Calculated properties

crystal & system & method & remark & stable charge across the gap of Si [e] \\
\hline
Si dangling bond (backed by two Si and one O) with P in place of the Si near the interface of SiO2 on Si(001) & in the silicon, 1.3 Å away from interface 1 & r2SCAN meta-GGA & one site in one model; shallow levels aren't counted & 0.00 \\